We ran DFT-HSE06 on monoclinic PbMgSnHgTe4 (space group P2/m) (remark: doubtful: the cell and its end members may not have kept one structure) and found that its enthalpy of mixing ΔH_mix from the P2/m end members PbSn2HgTe4 and PbMg2HgTe4 is 19.89 meV atom⁻¹.